DFT results

Cl-decorated O vacancy near the SiO2/Si(001) interface in model 2, 0.8 Å from interface 1 on the Si side by DFT-HSE06 (remark: one site in one model; the passivant doesn't stay bonded at the defect; its rebonding leaves an atom further out short of a bond; its depth differs with its charge; not checked against measurements) -> binding energy of Cl relative to a free Cl atom (positive if bound), charge state 0 before and after binding 1.44 eV
nitrogen dangling bond with three Ga neighbours plus an added Cl atom, near the interface of Si3N4 grown on the polar faces of Al0.25Ga0.75N, distance from interface 2 1.0 Å, within Al0.25Ga0.75N, (000-1) N-face in contact with Si3N4 by HISS (remark: one site in one model; the site was built around H, so may be tight; a lower structure may be missing; the passivant also bonds to other atoms; not checked against measurements) -> binding energy of Cl relative to a free Cl atom (positive if bound), charge state 0 before and after binding 0.26 eV, E_b vs. free Cl atom (E_F = E_V of Al0.25Ga0.75N, positive when bound) 3.10 eV, E_bind(Cl) (isolated-atom reference, exothermic positive, E_F at midgap of Al0.25Ga0.75N) -0.03 eV